Computed values

1. Ba2MgSe2Cl2 (I4/mmm), on the lattice of Ba2MgS2Cl2: BLYP theoretical Eg 1.88 eV
2. K2LiYI6 (Fm-3m): DSH theoretical minimum direct energy gap 5.341 eV